Simulation summary

Si dangling bond (backed by three C) with N in place of the Si near the interface of SiO2 on the polar faces of 4H-SiC (model 3), 0.7 Å into the 4H-SiC from interface 1, the Si face, (0001), of 4H-SiC against SiO2; HSE06 (remark: one site in one model; this method missed its lab check); isotropic N-14 hyperfine coupling constant of the atom with the largest spin density, charge state -1: 63.7 MHz